| crystal | space group | method | remark | formation energy referenced to the R-3m phases of SnBi2Sb and SnBi2As [meV/atom] |
|---|---|---|---|---|
| Bi6Sn3SbAs2 | C2/m | MACE-MPA-0 (machine-learned potential) | doubtful: the cell and its end members may not have kept one structure | 4.341 |